DFT results

## matlockite-type SrClF [P4/nmm], Cl on F's site, in the growth that favours it most
r2SCAN with HSE06 band edges results
remark: further charges may be stable
formation energy with Fermi level at valence band top (charge +1): -0.29 eV
formation energy with Fermi level at valence band top (charge 0): 1.10 eV

## BaSi7P10 [P1, triclinic], Ba interstitial (Ba_i), in the growth environment that most promotes this defect
r2SCAN with HSE06 band edges results
remark: further charges may be stable
formation energy with Fermi level at valence band top (charge +2): 2.31 eV
formation energy with Fermi level at valence band top (charge +1): 3.57 eV
formation energy with Fermi level at valence band top (charge 0): 4.93 eV

## δ-GeS2 [I41/acd], Al on Ge's site, in the growth that favours it most
r2SCAN+rVV10 with HSE06 band edges results
remark: further charges may be stable
formation energy with Fermi level at valence band top (charge +1): 1.35 eV
formation energy with Fermi level at valence band top (charge 0): 1.07 eV
formation energy with Fermi level at valence band top (charge -1): 2.08 eV

## tetragonal LaOF [P4/nmm, tetragonal], Mg substitutional on La (Mg_La), in the growth environment that most promotes this defect
r2SCAN with HSE06 band edges results
remark: further charges may be stable
formation energy with Fermi level at valence band top (charge 0): 2.65 eV
formation energy with Fermi level at valence band top (charge -1): 3.92 eV

## BaS3 [P-421m], S vacancy, site 4e at 0.18 0.68 0.48, in the growth that favours it most
r2SCAN+rVV10 with HSE06 band edges results
remark: further charges may be stable
formation energy with Fermi level at valence band top (charge +2): 1.25 eV
formation energy with Fermi level at valence band top (charge 0): 0.80 eV

## SrMg3SiN4 [I41/a], Li on Mg's site, site 16f at 0.02 0.41 0.56, in the growth that favours it most
r2SCAN with HSE06 band edges results
remark: further charges may be stable
formation energy with Fermi level at valence band top (charge 0): 1.53 eV
formation energy with Fermi level at valence band top (charge -1): 2.20 eV

## ordered AgGaTe1.5Se0.5 [C2, monoclinic], antisite Ag on the Ga sublattice (Ag_Ga), in the growth environment that most promotes this defect
r2SCAN+rVV10 with HSE06 band edges results
formation energy with Fermi level at valence band top (charge 0): 1.46 eV
formation energy with Fermi level at valence band top (charge -1): 1.64 eV
formation energy with Fermi level at valence band top (charge -2): 2.13 eV

## YPSe3S [P-1, triclinic], N substitutional on Se (N_Se), 2i site at (0.12, 0.53, 0.77), under the growth conditions most favorable for the defect
r2SCAN+rVV10 with HSE06 band edges results
formation energy with Fermi level at valence band top (charge +1): 1.45 eV
formation energy with Fermi level at valence band top (charge 0): 1.64 eV
formation energy with Fermi level at valence band top (charge -1): 2.44 eV